Calculated properties

Compound  Symmetry  Case  Theory  Remark  Result
Ta4GeS7  R3m, No. 160  far configuration  r2SCAN+rVV10  -  mean density of states in a window of roughly ±0.4 eV centred on EF 0.479 states/eV per atom; pair binding energy (negative = bound) -0.731 eV
La6SnP2Se3  P-1, No. 2  Cl substituting for Se (site 1 of 2), 1 of 9 replaced  DFT-HSE06  -  mean density of states in a window of roughly ±0.4 eV centred on EF 0.311 states/eV per atom
V15Ru  Pm-3m, No. 221  neutral vanadium vacancy (site 2 of 4), cell size N_atoms = 32  DFT-PBEsol  -  mean density of states in a window of roughly ±0.4 eV centred on EF 1.373 states/eV per atom
Mg2CuAl  P4mm, No. 99  Zn substituting for Mg (next to 1 Al, 4 Cu and 8 Mg), 1 of 16 replaced  DFT-PBEsol  -  mean density of states in a window of roughly ±0.4 eV centred on EF 0.350 states/eV per atom
NiGe  P4/nmm  -  rVV10  -  mean density of states in a window of roughly ±0.4 eV centred on EF 0.346 states/eV per atom
CaAg4Al6  P-6m2  Cu substituting for Ag (9-fold site), 1 in 12  vdW-DF2  -  mean density of states in a window of roughly ±0.4 eV centred on EF 0.350 states/eV per atom
La2RhPtP2  P3m1, No. 156  neutral La vacancy, cell size N_atoms = 54  DFT-PBEsol  -  mean density of states in a window of roughly ±0.4 eV centred on EF 0.502 states/eV per atom
Pd8In2Bi  Cmmm, No. 65  Sn substituting for In, 1 of 6 replaced  rev-vdW-DF2  -  mean density of states in a window of roughly ±0.4 eV centred on EF 0.448 states/eV per atom
VPd6Cu5  C2/m, No. 12  Ag substituting for Cu (site 3 of 3), 1 of 15 replaced  DFT-r2SCAN  -  mean density of states in a window of roughly ±0.4 eV centred on EF 0.572 states/eV per atom
VW5N6  P-6m2, No. 187  neutral N vacancy (site 1 of 3), cell size N_atoms = 48  r2SCAN+SOC  -  mean density of states in a window of roughly ±0.4 eV centred on EF 0.442 states/eV per atom
Pd2Cu13  P-1  neutral Cu vacancy (site 4 of 7), 30-atom cell  DFT-PBEsol  -  mean density of states in a window of roughly ±0.4 eV centred on EF 0.323 states/eV per atom
La6Au3CdCu11Sn9  C222, No. 21  -  DFT-PBEsol  -  mean density of states in a window of roughly ±0.4 eV centred on EF 0.443 states/eV per atom
NbMo3SSe7  P3m1, No. 156  neutral Mo vacancy (site 2 of 3), cell size N_atoms = 36  rVV10  -  mean density of states in a window of roughly ±0.4 eV centred on EF 0.451 states/eV per atom
TaN  P-62m  -  rSCAN  -  mean density of states in a window of roughly ±0.4 eV centred on EF 0.101 states/eV per atom
fluorite-type PuH2  -  neutral C interstitial, cell size N_atoms = 24  HISS  not the ground state  mean density of states in a window of roughly ±0.4 eV centred on EF 0.489 states/eV per atom; near-EF spin polarization 84.53 %; total spin moment ms of the cell 42.86 μB; maximum spin magnetic moment on a single atom 4.359 μB
ordered Zr0.5Ti2.5Sn  Pmm2, No. 25  -  vdW-DF-cx  -  mean density of states in a window of roughly ±0.4 eV centred on EF 1.111 states/eV per atom
La3Ni8Au  Cm, No. 8  neutral La vacancy (next to 3 Au, 1 La and 12 Ni), cell size N_atoms = 36  DFT-r2SCAN  doubtful: a label or description may not fit the structure that was computed  mean density of states in a window of roughly ±0.4 eV centred on EF 0.787 states/eV per atom
Zr4Cr2Ti5Mn  Amm2, No. 38  -  DFT-PBEsol  -  mean density of states in a window of roughly ±0.4 eV centred on EF 1.420 states/eV per atom; VRH shear modulus G 17.25 GPa; modulus of elasticity (Hill average) 49.54 GPa; highest Gamma-point phonon wavenumber of the calculated cell 301.2 1/cm; excess enthalpy over a mechanical mixture of P63/mmc Zr2CrMn3 and P63/mmc Zr2CrTi3 -2.703 meV/atom; Hill-averaged Poisson ratio 0.436
PtPd6Ag  Fm-3m, No. 225  Cd substituting for Pd, 1 of 24 replaced  DFT (LDA)  -  mean density of states in a window of roughly ±0.4 eV centred on EF 1.304 states/eV per atom
Rh5PtAl6  C2/m, No. 12  Ge substituting for Al (next to 6 Al, 2 Pt and 6 Rh), 1 of 18 replaced  DFT-HSE06  -  mean density of states in a window of roughly ±0.4 eV centred on EF 0.210 states/eV per atom
CaHf2Ir2  I4/mmm, No. 139  Sc substituting for Hf, 1 of 10 replaced  DFT-r2SCAN  -  mean density of states in a window of roughly ±0.4 eV centred on EF 0.572 states/eV per atom
TiNbMo2  P4/mmm, No. 123  Fe substituting for Mo, 1 of 16 replaced  r2SCAN+rVV10  -  mean density of states in a window of roughly ±0.4 eV centred on EF 1.071 states/eV per atom
CoNi3Si8  Fmmm, No. 69  neutral Si on the Ni site (site 1 of 2), cell size N_atoms = 24  DFT-PBEsol  -  mean density of states in a window of roughly ±0.4 eV centred on EF 0.286 states/eV per atom
A15 Mo3Al  Pm-3n, No. 223  Pd substituting for Mo, 1 of 24 replaced  DFT-HSE06  -  mean density of states in a window of roughly ±0.4 eV centred on EF 0.431 states/eV per atom
WAl3  C2/m  Zr substituting for W (11-fold site), 6.25% Zr  DFT-HSE06  -  mean density of states in a window of roughly ±0.4 eV centred on EF 0.139 states/eV per atom
GdRu4Sn6  I-42m, No. 121  -  HISS  -  mean density of states in a window of roughly ±0.4 eV centred on EF 0.271 states/eV per atom; near-EF spin polarization 37.83 %; maximum spin magnetic moment on a single atom 7.135 μB
La2Ag3InAl4  P-4m2, No. 115  -  OFR2  -  mean density of states in a window of roughly ±0.4 eV centred on EF 0.461 states/eV per atom
ordered TaSi0.5Ge0.5  Pmm2, No. 25  neutral Si vacancy, cell size N_atoms = 32  DFT-r2SCAN  -  mean density of states in a window of roughly ±0.4 eV centred on EF 0.451 states/eV per atom
Sc2InN  Cmcm  neutral N vacancy, 32-atom cell  DFT (LDA)  -  mean density of states in a window of roughly ±0.4 eV centred on EF 0.610 states/eV per atom
Ca3Ni2Ga3  P21/m, No. 11  Sc substituting for Ca (9-fold site), 1 of 12 replaced  DFT-r2SCAN  -  mean density of states in a window of roughly ±0.4 eV centred on EF 0.615 states/eV per atom
RhCo4Al5  P4/mmm, No. 123  Cu substituting for Rh, 1 of 4 replaced  DFT-r2SCAN  -  mean density of states in a window of roughly ±0.4 eV centred on EF 0.449 states/eV per atom
Ti8PbO9  R3m, No. 160  two dopants in close proximity  DFT-r2SCAN  -  mean density of states in a window of roughly ±0.4 eV centred on EF 0.290 states/eV per atom; pair binding energy (negative = bound) 0.055 eV